We ran r2SCAN+D3(BJ) on 2H-TaS2 [P63/mmc] (-3% biaxial strain in the (0001) plane) and found that its lowest optical phonon at the zone centre (negative if imaginary) is 26.39 cm⁻¹.
When NaLi2P [Fm-3m] is calculated with vdW-DF-cx, the volume is 15.7 Å³ per atom.
We ran PBEsol on Pd4Pt4Ag [I4/mmm] and found that its transverse speed of sound in a polycrystal is 2.109 km/s and its elastic Debye temperature is 287.0 K.
When ordered BeGeP1.5Sb0.5 [C2, monoclinic] is calculated with r2SCANh, the volume is 19.1 Å³ per atom.
We ran PBEsol on ordered Ga0.8Al0.2P0.6As0.4 [Imm2, orthorhombic] and found that its volume is 21.2 Å³ per atom.
We ran HSE06 on InGa4As2N2Sb [Cm, monoclinic] (remark: doubtful: it includes the strain energy of another functional's geometry) and found that its energy of mixing from InGa4As4Sb and InGa4N4Sb in the Cm structure is 79.17 meV/atom.
When VGaF6 [R-3, rhombohedral] (on the lattice of NiGaF6) is calculated with SCAN+rVV10, the largest spin moment on one atom is 1.850 μB.
We ran optB88-vdW on silver tetraiodozincate [P-42m, tetragonal] and found that its volume is 36.9 Å³ per atom.